Calculated properties

Task: estimate the ωB97X-D3(BJ) result for the reaction of Si(NH2)3(OCH3) with NH3 to form Si(NH2)4 and CH3OH in the gas phase.
Answer: Si-O distance (reacting bond in the first reactant) 1.65 Å, Si-O Mayer bond order (reacting bond in the first reactant) 1.14, Hirshfeld charge on the Si in the first reactant 0.49 e, H-N distance (reacting bond in the second reactant) 1.01 Å and H-N Mayer bond order (reacting bond in the second reactant) 1.00

Q: What does B3LYP-D4/C-PCM give for TS1 for Si–O bond cleavage in SiF3-OSi(OH)3 (SiO2 cluster model) by aqueous OH⁻ (2 further explicit waters, etchant at 1 mol/L, associative path; at this point: Si-O forms and H transfer)?
A: The Si-O distance (bond to the leaving group) is 1.587 Å, the magnitude of the imaginary frequency is 64 cm-1, the Si-O distance (forming bond) is 2.451 Å and the angle between the forming bond and the bond to the leaving group is 84 degrees.

Task: estimate the B3LYP-D4/C-PCM result for the intermediate in the aqueous cleavage of the Si-O bond of Si(CH2CH2CF3)(CH3)2-OSiH3 (a cluster model of a silylated oxide or low-k film) by HF2⁻ (3 further explicit waters, etchant at 1 mol/L, associative path; at this point: adduct).
Answer: Si-O distance (bond to the leaving group) 1.917 Å, Si-F distance (new bond) 1.899 Å and angle between the new bond and the bond to the leaving group 178 degrees

Task: estimate the B3LYP-D4/C-PCM result for the first transition state in the aqueous cleavage of the Si-O bond of Si(OH)2-O in the ring Si(OH)2O(SiH2O) (a cluster model of strained SiO2) by H2PO4⁻ (3 further explicit waters, etchant at 1 mol/L, associative path; at this point: Si-O forms).
Answer: Si-O distance (bond to the leaving group) 1.690 Å, magnitude of the imaginary frequency 60 cm-1, Si-O distance (forming bond) 2.686 Å and angle between the forming bond and the bond to the leaving group 166 degrees

Task: estimate the B3LYP-D4/C-PCM result for the intermediate in the aqueous cleavage of the Si-O bond of Si(OSiH3)2(O⁻)-OSiH3 (a cluster model of SiO2 in an alkali) by water (3 further explicit waters, in pure water, associative path; at this point: adduct).
Answer: Si-O distance (bond to the leaving group) 1.794 Å

Task: estimate the B3LYP-D4/C-PCM result for the intermediate in NH3-assisted hydrolysis of the Si-O bond of Si(OSiH3)(OH)F-OSiH3, a SiO2 cluster model, in aqueous solution (3 further explicit waters, etchant at 1 mol/L, associative path; at this point: adduct).
Answer: Si-O distance (bond to the leaving group) 1.775 Å

Task: estimate the B3LYP-D4/C-PCM result for the sixth transition state in the aqueous cleavage of the Si-O bond of SiF3-OAl(OH)3⁻ (a cluster model of a silicate of Al) by OH⁻ (3 further explicit waters, etchant at 1 mol/L, associative path; at this point: Si-O breaks) (remark: continuum solvation is poor at so high a charge).
Answer: Si-O distance (bond to the leaving group) 2.562 Å and magnitude of the imaginary frequency 82 cm-1

Q: What does B3LYP-D4/C-PCM give for the SiF3-OSiH3 cluster model of SiO2 in the second intermediate state of silicon–oxygen bond scission by HF2⁻ in water (2 further explicit waters, etchant at 1 mol/L, associative path; at this point: adduct)?
A: The Si-O distance (bond to the leaving group) is 1.734 Å.